{"formula": "CrCoGe", "sg": "P-62m, #189", "xc": "PBEsol", "elastic constant C33 [GPa]": 305.9, "elastic constant C44 [GPa]": 90.10, "largest spin moment on one atom [μB]": 1.935, "Poisson's ratio (Hill average)": 0.305, "longitudinal speed of sound in a polycrystal [km/s]": 6.047, "transverse speed of sound in a polycrystal [km/s]": 3.201}
{"formula": "IrPd5Si3", "sg": "I-4m2", "xc": "r²SCAN", "elastic constant C33 [GPa]": 308.1, "elastic constant C44 [GPa]": 48.99, "Poisson's ratio (Hill average)": 0.358, "longitudinal speed of sound in a polycrystal [km/s]": 5.231, "transverse speed of sound in a polycrystal [km/s]": 2.463, "elastic Debye temperature [K]": 333.6}
{"formula": "SnGeTe3", "sg": "P-31m, #162", "xc": "r2SCAN+rVV10", "elastic constant C33 [GPa]": 28.72, "elastic constant C44 [GPa]": 8.09, "Poisson's ratio (Hill average)": 0.317}
{"formula": "CsHgAlCl6", "sg": "P312", "xc": "r²SCAN", "elastic constant C33 [GPa]": 20.76, "elastic constant C44 [GPa]": 6.58, "Poisson's ratio (Hill average)": 0.359, "longitudinal speed of sound in a polycrystal [km/s]": 2.832, "transverse speed of sound in a polycrystal [km/s]": 1.326, "elastic Debye temperature [K]": 139.6}
{"formula": "NiPbCl6", "sg": "R-3, #148", "xc": "optB88-vdW", "elastic constant C33 [GPa]": 53.84, "elastic constant C44 [GPa]": 14.75, "Poisson's ratio (Hill average)": 0.348, "longitudinal speed of sound in a polycrystal [km/s]": 3.490, "transverse speed of sound in a polycrystal [km/s]": 1.685, "elastic Debye temperature [K]": 194.9}
{"formula": "AgGaS2", "sg": "P3m1", "xc": "r²SCAN", "elastic constant C33 [GPa]": 183.6, "elastic constant C44 [GPa]": 15.02, "Poisson's ratio (Hill average)": 0.379, "longitudinal speed of sound in a polycrystal [km/s]": 4.559, "transverse speed of sound in a polycrystal [km/s]": 2.010, "elastic Debye temperature [K]": 253.7, "measured": "AgGaS2 (I-42d): Poisson's ratio = 0.37, Debye temperature = 255 K (T -> 0 K)"}
{"formula": "LaCdPO", "sg": "R-3m, #166", "xc": "PBEsol", "elastic constant C33 [GPa]": 148.0, "elastic constant C44 [GPa]": 48.76, "Poisson's ratio (Hill average)": 0.272, "longitudinal speed of sound in a polycrystal [km/s]": 4.937, "transverse speed of sound in a polycrystal [km/s]": 2.762, "elastic Debye temperature [K]": 338.7}
{"formula": "Hf2S3Te", "sg": "P3m1, #156", "xc": "r2SCAN+D3(BJ)", "elastic constant C33 [GPa]": 35.60, "elastic constant C44 [GPa]": 9.56, "Poisson's ratio (Hill average)": 0.221}
{"formula": "MgBeGe2P4", "sg": "I-4", "case": "on the lattice of MgBeSi2P4", "xc": "PBEsol", "elastic constant C33 [GPa]": 133.9, "elastic constant C44 [GPa]": 55.52, "Poisson's ratio (Hill average)": 0.308, "longitudinal speed of sound in a polycrystal [km/s]": 6.703, "transverse speed of sound in a polycrystal [km/s]": 3.531, "elastic Debye temperature [K]": 443.8}
{"formula": "V2AuAl", "sg": "I4/mmm, #139", "xc": "r²SCAN", "elastic constant C33 [GPa]": 310.7, "elastic constant C44 [GPa]": 119.5, "Poisson's ratio (Hill average)": 0.360}
{"formula": "ZrPd5Ga", "sg": "P4/mmm", "xc": "HSE06", "elastic constant C33 [GPa]": 217.2, "elastic constant C44 [GPa]": 78.80, "Poisson's ratio (Hill average)": 0.325, "longitudinal speed of sound in a polycrystal [km/s]": 4.933, "transverse speed of sound in a polycrystal [km/s]": 2.511, "elastic Debye temperature [K]": 332.1}
{"formula": "SiSb", "sg": "R3m, #160", "xc": "r2SCAN+D3(BJ)", "elastic constant C33 [GPa]": 25.33, "elastic constant C44 [GPa]": 11.68, "Poisson's ratio (Hill average)": 0.209}
{"formula": "1T-zirconium(IV) selenide", "sg": "P-3m1, #164", "case": "P = 0.5 GPa", "xc": "HSE06+D3(BJ)", "elastic constant C33 [GPa]": 70.14, "elastic constant C44 [GPa]": 22.21, "Poisson's ratio (Hill average)": 0.205}
{"formula": "BaZnCd6", "sg": "P4/mmm, #123", "xc": "PBEsol", "elastic constant C33 [GPa]": 80.90, "elastic constant C44 [GPa]": 12.41, "Poisson's ratio (Hill average)": 0.356, "longitudinal speed of sound in a polycrystal [km/s]": 3.013, "transverse speed of sound in a polycrystal [km/s]": 1.423, "elastic Debye temperature [K]": 163.8}
{"formula": "Al5As4Sb", "sg": "I-4, #82", "xc": "PBEsol", "elastic constant C33 [GPa]": 101.5, "elastic constant C44 [GPa]": 47.62, "Poisson's ratio (Hill average)": 0.271, "Vickers hardness (empirical estimate) [GPa]": 5.556, "longitudinal speed of sound in a polycrystal [km/s]": 5.523, "transverse speed of sound in a polycrystal [km/s]": 3.097}
{"formula": "Ca7Bi3O2", "sg": "I4/mmm, #139", "case": "using the Sr7Bi3O2 cell parameters", "xc": "r²SCAN", "elastic constant C33 [GPa]": 20.17, "elastic constant C44 [GPa]": 16.28, "Poisson's ratio (Hill average)": 0.184, "longitudinal speed of sound in a polycrystal [km/s]": 2.870, "transverse speed of sound in a polycrystal [km/s]": 1.786, "elastic Debye temperature [K]": 187.8}